DFT results

At the optB88-vdW//r2SCAN+rVV10 level, the reaction MoCl5 → MoCl4* + Cl* at a full inhibitor layer of butylphosphonic acid (bound by BuPO3H2 + OH* → PC4H10O3* + H2O; 3.4 per nm²) on amorphous TiO2 with 4.1 OH per nm² (1.46 nm² cell) (remark: not checked against measurements; a higher saddle may lie on the way; an unconfirmed saddle; one patch of a glass that a learned potential made) shows a saddle-point energy relative to the isolated reactants of 0.50 eV, an activation barrier from the adsorbed state of 1.47 eV and a change in transition-state energy due to the inhibitor (inhibited − uninhibited, most favorable site on each) of 1.80 eV.

According to PBE0-D3(BJ)//ωB97X-D3(BJ), Mo(OH)3⁻ formation through loss of neutral OH in DEA to gaseous Mo(OH)4 (remark: not checked against measurements) has a reaction threshold energy from thermochemistry at 0 K of 2.86 eV.

At the transition-state theory on optB88-vdW//r2SCAN+rVV10 level, the reaction [C5H7O2]* + MoO2Cl2 → Cl* + [C5H7O2]MoO2Cl* at a full inhibitor layer of acetylacetone (enol) (bound by Hacac → C5H7O2* + ½ H2; 2.7 per nm²) on bare cobalt(0001) (1.47 nm² slab cell, gas phase at 10 Pa) (remark: not checked against measurements; a structure isn't fully relaxed; from a constrained structure, not a true saddle; the adsorbed precursor is ionized, so this holds only at about one per cell; with estimated vibrations) shows a log10 of the first-order rate constant for reaction of the adsorbed species, in s⁻¹, at 400 °C of 9.0.

At the r2SCAN+rVV10 level, the reaction NH3(g) → NH2* + H* (dissociative adsorption) at the two atoms of one dimer (bare Si and bare Si) on otherwise Cl-terminated Si(001)-(2×1) (simulation cell of area 2.36 nm²) (remark: its k-points omit Γ, so the gap may be too wide) shows an E_HOMO (slab, vs. vacuum, before reaction) of -6.06 eV and a slab ε_LUMO referenced to the vacuum level (before reaction) of -4.90 eV.